Calculated properties

Crystal  Case  Theory  Remark  Isotropic ¹³⁷Ba hyperfine coupling a [MHz]  Anisotropic ¹³⁷Ba hyperfine parameter b (A∥ = a + 2b) [MHz]
monoclinic hafnium oxide  complex of a barium atom occupying a hafnium lattice site and a barium atom occupying a hafnium lattice site, charge -1, spin 1/2, about C1 symmetry, nucleus: Ba with 9 O at 2.35 to 3.32 Å, part of the defect, 2.57 Å from the atom with the most spin  HSE06  this charge is never the stable one; the isotropic part lacks core polarization  -9.66  0.18